{"formula": "SiPS", "sg": "Pnma, no. 62", "case": "temperature: 300", "xc": "Boltzmann equation in PET-MAD, on a structure that the potential relaxed and DFT didn't", "off-diagonal fraction κ_OD/κ_L at 300 K (phonon Boltzmann transport, MLFF) [%]": 0.73, "MLIP-BTE ratio of four-phonon to total scattering for heat-conducting modes at T = 300 K [%]": 6.5, "phonon MFP at 50% of cumulative κ_L at 300 K from the Boltzmann transport equation with an MLIP [nm]": 90.5, "lattice contribution to the a-axis thermal conductivity at 300 K (MLFF + BTE) [W m-1 K-1]": 6.31, "κ_lat along the b axis at 300 K from the phonon Boltzmann equation with a machine-learned potential [W m-1 K-1]": 43.93, "c-axis κ_lat at 300 K from Boltzmann transport with a machine-learned force field [W m-1 K-1]": 9.63}